cubic NiCuAs [F4̄3m] by RPA@r²SCAN → formation energy -0.09 eV/atom
monoclinic Mg₃ZnS₂SeTe [Pm] by r2SCAN → mean electronic relative permittivity 4.709, long-wavelength refractive index (mean over directions) 2.170
cubic NbIr₇ [Fm3̄m] by rev-vdW-DF2 (remark: doubtful: it includes the strain energy of another functional's geometry) → formation energy -0.25 eV/atom
orthorhombic Li₃ClI₂ [Imm2] by PBEsol → formation energy -1.52 eV/atom
rhombohedral Na₂TaBiO₆ [R3], -0.8% (0001) biaxial strain by r2SCAN → lowest optical phonon at the zone centre (negative if imaginary) 88.68 cm⁻¹, mean electronic relative permittivity 5.049, long-wavelength refractive index (mean over directions) 2.247, birefringence (extraordinary less ordinary index) 0.040
HfNi2Si3 [P-4m2] by r2SCAN → lowest optical phonon at the zone centre (negative if imaginary) 120.8 cm⁻¹
monoclinic SrInClBr₂ [P2₁/m], +2.4% (001) biaxial strain by r2SCAN (remark: without LO-TO splitting) → highest zone-center phonon 178 cm-1
tetragonal La₂PdZnAs₂O₂ [P4̄m2], +0.8% uniaxial strain parallel to [100] by MACE-MPA-0 (machine-learned potential) → volume 18.5 Å³/atom
TiTaNi2Si2 [Amm2] by MACE-MPA-0 (machine-learned potential) (remark: doubtful: it relaxed to a cell whose proportions differ from the given one's by over 8%; without LO-TO splitting) → highest zone-center phonon 346 cm-1
ZrNbMo4 [P-3m1] by HSEsol → theoretical band gap 0.00 eV
tetragonal MgYSn₂ [P4/mmm] by HISS → elastic Debye temperature 232.3 K
Hg2Zn2Se3Te [P-4m2] by LDA → volume 26.0 Å³/atom
rhombohedral KErS₂ [R3̄m] by HSEsol (remark: not the ground state) → theoretical band gap 3.03 eV
trigonal Mg₂Pd₃Sb [P3̄m1], -2.4% (0001) biaxial strain by PET-MAD-S 1.6 (machine-learned potential) → lowest optical phonon at the zone centre (negative if imaginary) 85.84 cm⁻¹
trigonal NbTa₄Mo [P3m1] by rMS-RPBEl → volume 17.4 Å³/atom
tetragonal TiTaMg₂ [P4/mmm], in the TiTaIn₂ lattice by HSE06 → theoretical band gap 0.00 eV
orthorhombic Rb₂TaNbO₆ [Imm2], in the K₂TaNbO₆ lattice by HISS → theoretical smallest direct gap 4.123 eV
orthorhombic Ag₂GeTe₂S [Cmc2₁], P = 2 GPa by PBEsol → volume 26.0 Å³/atom
orthorhombic Ta₆Cr₂FeCo₃ [Immm] by SevenNet-l3i5 (machine-learned potential) → volume 14.5 Å³/atom
hexagonal AgAl₅ [P6̄2m] by LDA → density of states within about 0.2 eV of the Fermi level 0.402 states/eV per atom
trigonal Al₈P₄As₃Sb [P3m1], -2.25% [112̄0] uniaxial strain, lateral dimensions fixed by SevenNet-0 (machine-learned potential) → energy relative to the unstrained cell 4.288 meV/atom, uniaxial stress, positive in tension -2.680 GPa
trigonal BaZnO₂ [P3₁21], -3.6% [0001] uniaxial strain, lateral dimensions fixed by DD-r²SCANH → theoretical band gap 5.25 eV
1T-NbS₂ [P3̄m1] by rev-vdW-DF2 → density of states within about 0.4 eV of the Fermi level 0.528 states/eV per atom
RbTaF6 [Fm-3m] by PBEsol (remark: without LO-TO splitting) → highest zone-center phonon 681 cm-1